| Crystal | Space group | Case | Method | Remark | Theoretical band gap [eV] | experiment |
|---|---|---|---|---|---|---|
| Tl₂MgCl₂I₂ | I4/mmm, No. 139 | pressure: 1.5 GPa | DD-r2SCANH | - | 4.51 | - |
| RbNaCuP | P2₁/m, No. 11 | - | r²SCAN | - | 1.07 | - |
| PtTeSe | P-3m1 | - | HSE06+D3(BJ) | - | 0.00 | - |
| Mg₂HfAl | P4/mmm, No. 123 | - | LDA (VWN) | - | 0.00 | - |
| AlB₅N₆ | P3m1, No. 156 | - | GW (G0W0@PBE) | - | 4.73 | - |
| HfMnPd6 | P4/mmm | - | HSE12s | - | 0.00 | - |
| InGaAlSb₃ | Cm, No. 8 | under uniaxial strain of -1.5% in the [001] direction | r2SCAN+D3(BJ)-ATM | - | 0.73 | - |
| YSe₂ | Immm, No. 71 | - | HSE | - | 1.06 | - |
| Zn₂SiO₄-V | - | (001) in-plane biaxial strain of +3% | DD-r2SCANH | - | 5.24 | unstrained Zn2SiO4 (willemite, R-3): band gap 5.4 eV |
| In₃Al₄As₆Sb | Imm2, No. 44 | - | HSE | - | 1.11 | - |
| Ba₂MnMoO₆ | Fm3̄m, No. 225 | pressure: 10 GPa | HSE | doubtful | 0.92 | - |
| SnS₂O₈ | C2/m, No. 12 | pressure: 3 GPa | GW (G0W0@HSE06) | - | 6.39 | - |